{"compound": "hexagonal GaN", "system": "N on the Ga site (N_Ga), charge -1, spin 1/2, about Cs symmetry, nucleus: Ga with 4 N at 1.91 to 1.98 Å, 3.0 Å from the atom with the most spin, mean of 2 alike", "method": "DD-PBE0 on HSE06 geometries", "quadrupole coupling eQVzz/h of ⁶⁹Ga [MHz]": 15.2, "net spin on the atom (in its Voronoi cell) [electrons]": 0.011}